Computed values

When Hf2Rh3Zn3 in P4mm (+0.5% biaxial strain in the (001) plane) is calculated with GGA-PBE, the lattice constant a is 3.997 Å, the lattice constant c is 8.031 Å, the density is 11.15 g/cm³, the mean distance to the nearest neighbour is 2.745 Å, the shortest distance from Rh to its first shell of neighbours is 2.674 Å and the longest distance from Rh to its first shell of neighbours is 2.829 Å.